DFT results

Calculations on thermal ALD of Ir on Ir(111) from Ir(Me-amd)(CO)2, then AlH3(N(CH3)3) (doses: 10 Pa for 2 s then 100 Pa for 10 s, with 5 s purges, Me-amd: N,N'-dimethylacetamidinate) with a mean-field microkinetic model on r2SCAN+rVV10//rev-vdW-DF2 (worse than guessing on published processes) (remark: this model missed its lab check; the model has no sink for the precursor's carbon, so any that stays limits growth; no growth of Ir, with solid AlN favoured; that may be false, as this functional puts deposition too far uphill; not yet steady) yield a net Ir GPC at 100 °C of 0.0078 atoms/nm².